Simulation summary

crystal & space group & case & experiment & functional & remark & VBM depth below vacuum [eV] \\
\hline
(100)-oriented zinc-blende GaP surface & - & terminated by a half layer of Ga over P, from the bulk band edges & ionisation energy = 5.65 eV ((100) face, cleaned and annealed surface, UV photoemission) & r²SCAN & - & 5.06 \\
diamond (C) & - & (110) face, terminated by a half layer of C over C, from the bulk band edges & C (diamond, Fd-3m): ionisation energy = 6.02 eV (single crystal, photoelectric threshold, type IIb, photoemission) & HSE06 & - & 6.17 \\
(010)-oriented CaO6Sn2Sr surface & Pmn21 & terminated by 2 O over SrO, from the bulk band edges & - & r²SCAN & - & 6.70 \\
(11-1)-oriented Cu2S3SeSnZn surface & P1 & terminated by Se over CuZn, from the bulk band edges & - & r²SCAN & - & 5.57 \\
(10-12)-oriented FeO6PtSb surface & P-31c & terminated by 2 O over 2 O and PtSb, from the bulk band edges & - & r²SCAN+U & - & 7.07 \\
Ag2MgGeS4 & I-4 & (110) surface, ending in half a plane of AgMg over S, from the bulk band edges & - & HSE06 & - & 6.97 \\
(001)-oriented Cu2Ga2S3Se surface & C2 & terminated by Cu over Se, from the bulk band edges & - & HSE06 & - & 5.69 \\
ZnAl2SeS3 & P1 & (001) surface, ending in half a plane of Al over 2 S, from the bulk band edges & - & HSE06 & - & 7.43 \\
(010)-oriented InAsO4·H2O surface & P-1 & terminated by O over H, from the bulk band edges & - & r²SCAN & - & 7.40 \\
(121)-oriented Au2O4Sr surface & I41/a & terminated by a half layer of Au over O, from the bulk band edges & - & r²SCAN & - & 5.99 \\
(001)-oriented BaF4OTi surface & Pbcm & terminated by a half layer of OF2 over BaTiF2, from the bulk band edges & - & r²SCAN & - & 8.40 \\
(001)-oriented Ba2F2Te surface & I4/mmm & terminated by a half layer of Te over Ba, from the bulk band edges & - & r²SCAN+rVV10 & - & 5.96 \\
(10-1)-oriented LiMo2O8Sb surface & C2/c & terminated by 2 O over O, from the bulk band edges & - & HSE06 & - & 7.92 \\
(101)-oriented GeK4O4 surface & P-1 & terminated by K over K and 2 O, from the bulk band edges & - & r²SCAN & - & 2.78 \\
(100)-oriented chiolite Al3F14Na5 surface & - & terminated by 2 Na over a half layer of F and 2 F, from the bulk band edges & - & r²SCAN & - & 7.34 \\
(110)-oriented Hg3MgTe4 surface & P-43m & terminated by Hg2Te2 over MgHgTe2, from the bulk band edges & - & r²SCAN+rVV10 & - & 5.36 \\
(102)-oriented BrN3Pr6S4 surface & Pnma & terminated by S over 2 Pr, from the bulk band edges & - & r²SCAN & 4f levels left out & 4.57 \\
(0001)-oriented BaNi2O8P2 surface & R-3 & terminated by a half layer of Ba over O, from the bulk band edges & - & r²SCAN+U & - & 5.04 \\
(100)-oriented Cl4Cs3NpO2 surface & C2/c & terminated by a half layer of Cs over Cl, from the bulk band edges & - & r²SCAN+rVV10 & - & 3.85 \\
(001)-oriented AgAlMg2S4 surface & I-42m & terminated by a half layer of Mg over 2 S, from the bulk band edges & - & r²SCAN & - & 7.25 \\
(100)-oriented F13KSb4 surface & I-4 & terminated by F over F, Sb and F, from the bulk band edges & - & HSE06 & - & 8.70 \\
(001)-oriented MgS4Zn3 surface & Pm & terminated by MgS over ZnS, from the bulk band edges & - & r²SCAN & - & 5.98 \\
(01-18)-oriented As2Ge3Se6 surface & R-3m & terminated by Se over As, from the bulk band edges & - & HSE06 & - & 4.62 \\
AlTiNbO6 & P42nm & (110) surface, ending in 3 O over Al2Ti2Nb2O6, from the bulk band edges & - & HSE06 & - & 8.36 \\
(101)-oriented GaInN2 surface & I-42d & terminated by a half layer of N over In, from the bulk band edges & - & r²SCAN & - & 4.68 \\
(001)-oriented Ag3Se2TaTe2 surface & Cmm2 & terminated by a half layer of Ag over 2 Te, from the bulk band edges & - & r²SCAN+rVV10 & - & 4.50 \\
(110)-oriented AgAlSTe surface & Cc & terminated by Ag over Te, from the bulk band edges & - & r²SCAN+rVV10 & - & 5.44 \\
(0001)-oriented rhombohedral AlF6K2Li surface & R-3m & terminated by a half layer of Li over KF3, from the bulk band edges & - & r²SCAN & - & 6.61 \\
K3NS2O6·H2O & P-1 & (010) surface, ending in OH over O, from the bulk band edges & - & HSE06 & - & 6.66 \\
(10-11)-oriented CeRbSe2 surface & R-3m & terminated by a half layer of Rb over Se, from the bulk band edges & - & r²SCAN+rVV10 & - & 3.08 \\
(101)-oriented AsF7Pb surface & P-1 & terminated by F over a half layer of F, a half layer of F, AsF, F and F, from the bulk band edges & - & r²SCAN+rVV10 & - & 9.74 \\
(40-1)-oriented SnTe4Y2 surface & C2/m & terminated by a half layer of Sn over Te, from the bulk band edges & - & r²SCAN+rVV10 & - & 4.66 \\